CCuNTe (P6_3mc, #186) was studied in DFT-HSE06, where its calculated minimum direct band gap equals 2.318 eV.
Within DFT-HSE06, LiMgTeI (R3m) is found to have a calculated minimum direct band gap of 3.616 eV.
Within TASK, Se3TeZn4 (Pmm2, #25) (+1.8% shear strain between [100] and [001]) is found to have a calculated minimum direct band gap of 2.243 eV.
Ba2InO3F (P4/nmm) (+1% biaxial strain in the (001) plane) was studied in DFT-HSE06, where its calculated minimum direct band gap equals 4.328 eV.